{"compound": "3C-SiC", "system": "titanium replacing carbon, +1 charge state, spin 1/2, Ti relaxed to an interstitial-like position next to its vacated site", "method": "hybrid DFT (HSE06)", "remark": "from a small supercell, whose images affect the defect strongly", "distance from Ti to C (the 3 nearest C among the neighbors of Ti and of its starting site) [Å]": 2.15, "stretching force constant between Ti and C (the 3 nearest C among the neighbors of Ti and of its starting site) [eV/Å²]": 6.6, "distance from Ti to Si (the 3 nearest Si among the neighbors of Ti and of its starting site) [Å]": 2.27, "stretching force constant between Ti and Si (the 3 nearest Si among the neighbors of Ti and of its starting site) [eV/Å²]": 15.4, "distance from Ti to Si (the 4th nearest Si among the neighbors of Ti and of its starting site) [Å]": 2.95, "stretching force constant between Ti and Si (the 4th nearest Si among the neighbors of Ti and of its starting site) [eV/Å²]": -0.2}